First-principles data

orthorhombic Rh5Nb (Cmmm) / LDA (VWN) / near-Fermi-level density of states (DOS, window half-width ≈ 0.2 eV): 0.834 states/eV per atom
trigonal Mo2TaSi2C5 (P3m1) / vdW-DF-cx / near-Fermi-level density of states (DOS, window half-width ≈ 0.2 eV): 0.444 states/eV per atom